Simulation summary

Q: What does r2SCAN meta-GGA give for Y4PSe2O (P2/m)?
A: The mean distance from the O site to its 6 nearest neighbours is 2.566 Å.

Q: What does GGA-PBEsol give for ordered Sn0.2Ge0.8O (C2/m)?
A: The mean distance from the O site to its 6 nearest neighbours is 2.342 Å.